Computed values

PBEsol gives vanadium incorporated on the Si sublattice in 4H-silicon carbide (4H polytype, quasi-cubic Si site, q = -1, spin moment 2 μB) (remark: from a small supercell, whose images affect the defect strongly; sensitive to a small gap between the defect's levels) an on-site force constant of V (softest direction) of 12.8 eV/Å², an on-site force constant of V (intermediate direction) of 18.9 eV/Å² and an on-site force constant of V (stiffest direction) of 18.9 eV/Å².
PBEsol predicts that vanadium incorporated on the Ge sublattice in zinc-blende Ge0.5Si0.5 (ordered structure, charge state -1, 2 unpaired electrons) (remark: from a small supercell, whose images affect the defect strongly) has an on-site force constant of V (in any direction) of 12.0 eV/Å².